DFT results

crystal & case & functional & remark & result \\
\hline
V_O centre in the near-interface region of the Al2O3/4H-SiC(0001) system & a-Al2O3/4H-SiC(0001) Si-face, interface 1, 2.9 Å into the a-Al2O3, site bonded to 3 Al & HSE06 & one site in one model; a metastable level; includes a wider rearrangement of the stack; not converged with the cell's size; a lower structure may be missing; this method missed its lab check & Fermi level above the 4H-SiC VBM at which charge states +2 and +1 have equal formation energy 2.67 eV; energy of the 4H-SiC CBM above the +2/+1 transition level 0.46 eV; E(+2/+1) − EV, with EV of amorphous Al2O3 4.55 eV; trap level (+2/+1) below EC of a-Al2O3 0.89 eV \\
Si vacancy with added 2 H near the interface of SiO2 on the polar faces of 4H-SiC & depth 3.2 Å in the 4H-SiC, SiO2 on Si-face (0001), interface 1 & HISS & one site in one model; the same calculation in HSE06 missed its lab check & Fermi level above the 4H-SiC VBM at which charge states -1 and -2 have equal formation energy 2.47 eV \\